DFT results

According to HSE06, Ba₄Ti₃O₁₀ (Fmm2) has a computed widest gap near the Fermi level of 3.942 eV and a computed gap between filled and empty levels of 3.942 eV.

According to HSE06, InGaPSb (P-4m2) has a computed widest gap near the Fermi level of 0.416 eV and a computed gap between filled and empty levels of 0.416 eV.